## RbPbVO4 (P21/m)
DFT-r2SCAN results
nearest-neighbour bond length d(V–O): 1.68 Å
nearest-neighbour bond length d(Pb–O): 2.30 Å
nearest-neighbour bond length d(Rb–O): 2.94 Å

## cubic Rb2GeF6 (Fm-3m)
DFT-r2SCAN results
nearest-neighbour bond length d(Ge–F): 1.81 Å
nearest-neighbour bond length d(Rb–F): 3.03 Å